DFT-r2SCAN predicts that chromium incorporated on the silicon sublattice (CrSi) in orthorhombic iridium monosilicide (space group Pnma, #62) has a q_Bader(Cr) of 1.07 e, an atomic magnetic moment of chromium of 2.52 μ_B, an Ω_rel of 2.2 Å3, a closest Cr-Ir contact of 2.48 Å and a closest Cr-Si contact of 2.74 Å.
r2SCAN+rVV10 on rev-vdW-DF2 geometries gives an ordered monolayer of the carboxylic acid C12H25NO2 (R-COOH → RCOO* + H*, R = 11-aminoundecyl, H* on a surface anion) on clean anatase TiO2(101) surface (3.45 molecules per nm², 2 per cell) (remark: not checked against measurements) a per-molecule reaction energy ΔE_r (from the uncoated surface and gaseous reactant, ΔE_r < 0 favorable) of -2.34 eV.